DFT results

r2SCAN-D4//ωB97X-D3(BJ) gives the gas-phase dissociative electron attachment e⁻ + MoO2Cl(NEt2) → MoO2(NEt2)⁻ + Cl (remark: not checked against measurements) a 0 K thermochemical limit for the reaction of 3.14 eV.
ωB97M-V//ωB97X-D3(BJ) predicts that dissociative electron attachment to gas-phase TaOBr yielding Br⁻ and TaO (remark: not checked against measurements; a ground state's spin is unsure) has a 0 K thermochemical limit for the reaction of 0.30 eV.
B2GP-PLYP-D3(BJ)//ωB97X-D3(BJ) gives the gas-phase ion-pair formation e⁻ + AlH(OSiMe3) → AlH⁺ + OSiMe3⁻ + e⁻ (remark: not checked against measurements) a 0 K thermochemical limit for the reaction of 9.56 eV.
B2GP-PLYP-D3(BJ)//ωB97X-D3(BJ) predicts that the gas-phase dissociative ionization e⁻ + HNMe2 → CH2NHMe⁺ + H + 2 e⁻ (parent molecule: dimethylamine) (remark: this method's mean absolute error is over its lab check's limit) has a 0 K thermochemical limit for the reaction of 9.60 eV.
CCSD(T)//ωB97X-D3(BJ) gives e + Ru(CO)$_2$ → CO + Ru(CO)+ + 2e (dissociative ionization, gas phase) (remark: not checked against measurements; a large triples correction) a 0 K thermochemical limit for the reaction of 9.43 eV.
ωB97M-V//ωB97X-D3(BJ) predicts that the gas-phase electron-impact dissociative ionization AsH$_2$Br + e⁻ → Br⁺ + AsH$_2$ + 2e⁻ (remark: not checked against measurements) has a 0 K thermochemical limit for the reaction of 14.23 eV.
ωB97M-V//ωB97X-D3(BJ) predicts that the dissociative attachment process e + RhCl(CO)$_3$ → Cl + Rh(CO)$_3$⁻ in the gas phase (remark: not checked against measurements) has a 0 K thermochemical limit for the reaction of 1.55 eV.
r2SCAN-D4//ωB97X-D3(BJ) gives the gas-phase dissociative ionization e⁻ + SnCl2(OiPr) → SnCl(OiPr) + Cl⁺ + 2 e⁻ (remark: not checked against measurements) a 0 K thermochemical limit for the reaction of 15.05 eV.
r2SCAN-D4//ωB97X-D3(BJ) gives the dissociative attachment process e + GaOI → I + GaO⁻ in the gas phase (remark: not checked against measurements) a 0 K thermochemical limit for the reaction of 0.13 eV.
ωB97M-V//ωB97X-D3(BJ) gives the gas-phase ion-pair formation e⁻ + GaMe2(SiMe3) → GaMe2⁺ + SiMe3⁻ + e⁻ (remark: not checked against measurements) a 0 K thermochemical limit for the reaction of 7.94 eV.
B2GP-PLYP-D3(BJ)//ωB97X-D3(BJ) predicts that the gas-phase electron-impact dissociative ionization AuI + e⁻ → I⁺ + Au + 2e⁻ (remark: not checked against measurements; includes a large, rough spin-orbit shift) has a 0 K thermochemical limit for the reaction of 12.58 eV.
CCSD(T)//ωB97X-D3(BJ) gives the gas-phase dissociative ionization e⁻ + Si(nPr)(OMe)2 → Si(OMe)2 + nPr⁺ (rearranged) + 2 e⁻ (remark: not checked against measurements) a 0 K thermochemical limit for the reaction of 8.82 eV.